* trigonal Sn₂VHfS₈ (space group P3m1), FM ordering: LDA D(E) averaged from about 0.4 eV below to about 0.4 eV above EF 0.276 states/eV per atom, spin polarization around the Fermi energy 73.52 %, largest local magnetic moment (spin contribution) 1.136 μ_B
* rhombohedral Ta₄Ca₃NaN₈ (space group R-3m), -1.5% axial strain in the [11-20] direction: r²SCAN unit cell dimension c 16.80 Å, ρ_calc 8.556 g/cc, mean nearest-neighbor separation 2.215 Å, shortest Na nearest-neighbour distance 2.438 Å, first-shell Na bond distance (max.) 2.451 Å, average Poisson strain 0.298 %
* α-MnSO₄, -3.6% (001) biaxial strain, out-of-plane dimension fixed: r²SCAN (remark: without LO-TO splitting) highest optical phonon frequency at Γ 1268 cm⁻¹
* FePd2PtNi4 (space group Pmmm): r²SCAN magnetic moment 0.92 μB/atom
* orthorhombic BaSiO₃, ε_biax = -1.2% in the (001) plane: PET-OMAD-S (machine-learned potential) strain energy 1.861 meV atom⁻¹, average in-plane stress (tensile positive) -1.548 GPa
* trigonal PdCo₂Fe (space group P3m1): LDA calculated band gap 0.00 eV
* cubic Hf₂SnBaO₆ (space group Fm-3m): SevenNet-l3i5 (machine-learned potential) lowest ω_opt(Γ) (< 0 if imaginary) -129.4 cm⁻¹
* Ag4IrPtNi2Al8 (space group Fmm2): r²SCAN calculated band gap 0.00 eV
* Ga4Al4Sb5As3 (space group P3m1), -1.5% biaxial strain in the (11-20) plane: r²SCAN strain energy 4.913 meV atom⁻¹, average in-plane stress (tensile positive) -1.977 GPa
* orthorhombic Ag₅Si (space group Amm2), +2% axial strain in the [100] direction: r²SCAN volume per atom 17.0 Å^3/atom
* N-Nb₂O₅, +2% (001) biaxial strain, out-of-plane dimension fixed: GGA-PBEsol electron effective mass 0.73 m0; vs measured: unstrained Nb2O5 (phase not stated): electron mass = 3 m_e (density-of-states)
* tetragonal Ni₃Pd₂PtCr₄ (space group P4mm): LDA (remark: not the ground state; doubtful) largest local magnetic moment (spin contribution) 0.001 μ_B